Computed values

According to r2SCAN, 4H-carborundum (#186) has a strongest Raman line of 786 cm-1, a strongest Raman line percent of area of 36, a strongest Raman line efficiency of 58 ×10⁻⁹ per cm per sr, a total Raman efficiency of 160 ×10⁻⁹ per cm per sr and a mean electronic permittivity of 6.62. As measured, it has an electronic permittivity of 6.78 (4H, along c).